1. wurtzite Al0.67Sc0.33N doped with 4.17% Lu on the cation sites, σ = 0, single SQS configuration, Al30Sc16Lu2N48: HSE06 (remark: this method missed its lab check) computed energy band gap (counting any defect levels) 4.6 eV
2. 2L SnSe2 with antiparallel AbC-AcB stacking order, 8 GPa out-of-plane compression, bottom-to-top site notation, anions capitalized: HSE06 on r2SCAN+rVV10 geometries (remark: not checked against measurements) computed energy band gap 1.1 eV
3. Hf0.5Zr0.5O2:Pb (Pca2₁, 3.12% cation-site substitution, 1.56% of O sites vacant for charge balance), stress-free, one Zr16Hf15PbO63 SQS, homogeneous ferroelectric reversal along the tetragonal-mediated path: HSE06 on r2SCAN+rVV10 geometries computed energy band gap (at the transition state) 4.1 eV
4. antipolar orthorhombic (Pbca) ZrO2 with Y on 12.5% of the cation sites and compensating vacancies on 3.12% of the O sites, with the dopants clustered on neighbouring sites, no applied stress or strain, modeled with a Zr28Y4O62 cell: HSE06 on r2SCAN+rVV10 geometries (remark: not checked against measurements) computed energy band gap (counting any defect levels) 5.3 eV
5. Al-substituted rutile TiO2 (8-f.u. supercell, 2 Al_Ti, 1 oxygen vacancy), film orientation: (101), biaxial strain: -2%, space group: P1, configuration: lowest in energy found: LDA (remark: not checked against measurements) computed energy band gap 2.2 eV
6. ZrO2:Be (Pca2₁, 3.12% cation-site substitution, 1.56% of O sites vacant for charge balance), (111) growth plane, -2% biaxial strain, disorder represented by a single quasi-random Zr31BeO63 supercell: LDA (remark: not checked against measurements) computed energy band gap (counting any defect levels) 3.5 eV
7. wurtzite GaN doped with 25% Yb on the cation sites, σ = 0, single SQS configuration, Ga36Yb12N48: HSE06 on r2SCAN+rVV10 geometries (remark: this method missed its lab check; 4f levels left out) computed energy band gap (counting any defect levels) 3.2 eV
8. (Li, Al)-codoped w-ZnO with Li on 16.7% and Al on 16.7% of cation sites, σ = 0, single SQS configuration, Zn32Li8Al8O48: LDA (remark: the same calculation in HSE06 missed its lab check) computed energy band gap (counting any defect levels) 1.0 eV